Formula & Symmetry & Case & Method & Density of states within about 0.2 eV of the Fermi level [states/eV per atom] & Spin polarisation near the Fermi level [%] & Largest spin moment on one atom [μB] \\
\hline
tetragonal FeCoPt & I4mm, no. 107 & (110) surface plane, 9.5 Å thick film & HSE & 0.309 & -46.07 & 3.515 \\